Computed values

At the DFT-HSE06 level, a Cu-on-Si substitution in 3C-SiC [F-43m] (3C polytype, charge 0, spin 3/2, about Td symmetry, nucleus: Cu with 4 C at 2.01 Å, part of the defect and with the most spin) (remark: transition-metal guests' couplings missed their lab check; the orbital term is left out, and may be large) shows an anisotropic part (A∥ − A_iso)/2 of the ⁶³Cu hyperfine interaction of 0.00 MHz.
At the ωB97X-D3(BJ) level, gaseous Ir(SiHCl2)(CO)3 shows a magnitude of the dipole moment of 3.42 D.